compound; symmetry; case; method; remark; result
monoclinic GaIn4N6Sc; Cm, No. 8; neutral vacancy on the In sublattice (site 1 of 4), periodic cell with 36 atoms; DFT (r2SCAN); -; "net spin moment of the cell 3 μB; largest spin moment on one atom 0.690 μB"
orthorhombic Pd11V(010); Cmmm, No. 65; d_slab = 5.8 Å; HSEsol; -; theoretical band gap 0.00 eV
monoclinic NbO4V(001); C2/m, No. 12; d_slab = 6.2 Å; DFT (r2SCAN); -; surface energy 0.85 J/m2
ScCuO2; -; (11-20) film, about 10 Å thick, with In for the outermost Sc; DFT-PBEsol; -; "mean distance to the nearest neighbour 1.867 Å; height between the outermost atoms 8.066 Å; distance from a replaced site to the nearest atom of the rest of the film 2.020 Å"
tetragonal Fr2H4Pt; I4/mmm, No. 139; neutral vacancy on the H sublattice, periodic cell with 28 atoms; DD-RSH-CAM; doubtful; theoretical widest gap near the Fermi level 2.440 eV
monoclinic Pd8Ti2V(100); C2/m, No. 12; d_slab = 13.1 Å; DFT-PBEsol; -; "mean distance to the nearest neighbour 2.590 Å; distance between the film's outermost nuclei 11.78 Å; shortest distance between two atoms 2.465 Å"
Co2PtPd; P4/nmm; (100) surface, 8.0 Å film; hybrid DFT (HSE06); -; "density of states within about 0.2 eV of the Fermi level 0.245 states/eV per atom; spin polarisation near the Fermi level -9.03 %; largest spin moment on one atom 2.441 μB"
orthorhombic Ag2AsSe3(010); Imm2, No. 44; d_slab = 6.0 Å; DFT-PBEsol; -; surface energy 0.25 J/m2